crystal  system  method  remark  co-adsorption energy of both molecules before reaction (negative if bound) [eV]  reaction energy (from the separated reactants to the separated products) [eV]  reaction energy (from the separated reactants to the adsorbed products, before desorption) [eV]  desorption energy of both gaseous products [eV]
amorphous SiO2 with 4.1 OH per nm²  etch step (*O)Si(OH)3 + H2O(g) + H2O(g) → *OH + H2O(g) + Si(OH)4(g) (H2O breaking the last Si-O back bond, with a second H2O as the proton's relay; once the site has reacted with 2 H2O), at the Si that starts bonded to O at 1.62, O at 1.63, O at 1.63 and O at 1.63 Å, whose 1.63 Å bond breaks, 1.45 nm² cell  r²SCAN+rVV10  not checked against measurements; one patch of a glass that a learned potential made; one site of one small amorphous model; the surface is metastable, as it has a lower form  -1.48  0.79  -0.98  1.78